Simulation summary

[r2SCAN] rhombohedral Bi2Cu7S7 [No. 160]: magnetization M = 0.00 μ_B/atom